DFT results

When gallium phosphide is calculated with DFT-LDA, the effective mass of electrons is 0.31 m_e. Experiment gives it an electron mass of 0.35 m_e (298 K).